Computed values

substitutional S impurity at a lattice site 4.4 Å beneath the (110) surface of W by r2SCAN+rVV10 on rescaled rev-vdW-DF2 geometries (remark: the same calculation in rev-vdW-DF2 missed its lab check on pure metals) -> substitution energy (S taken from gaseous H2S minus H2, W returned to solid W) 2.69 eV